{"formula": "a-InGaZnO (In:Ga:Zn = 1:1:2)", "case": "O atom (bonded to 3 In and 1 Ga; to 2 In and 1 Ga without the defect; 2.59 Å from the defect) at interstitial H (charge -1; as a hydroxyl; nearest metals Ga at 2.3 Å, Zn at 2.4 Å, Zn at 2.5 Å, Ga at 2.6 Å and In at 2.8 Å)", "xc": "HSE06 on r2SCAN geometries", "remark": "such values missed their lab check; a learned potential made the glass; metals trap two of the electrons, and in HSE06 such forms are almost never as stable as charge +1; includes a lasting rearrangement of the glass", "C_Q(¹⁷O) [MHz]": 3.56}
{"formula": "dissociation of RuO2F2 into RuOF2 and O in the gas phase", "xc": "r2SCAN-D4//ωB97X-D3(BJ)", "remark": "not checked against measurements", "bond strength (BDE, 0 K) [eV]": 4.18}